Calculated properties

NbU2 (space group P6/mmm) was studied in HSE03, where its mean atomic volume equals 18.8 A^3/atom.

Within SG4, Pd3ZrGe2Si2 (space group Pm) is found to have a mean atomic volume of 15.7 A^3/atom.